First-principles data

orthorhombic Al5MgY6 (Cmmm, no. 65) by r²SCAN => imaginary part of the interband dielectric function at 3 eV 15, imaginary part of the interband dielectric function at 5 eV 4.0